Computed values

Formula, Space group, Method, net spin moment [Bohr magnetons per atom]
LaPtGe, "Pnma, no. 62", DFT-r2SCAN, 0.00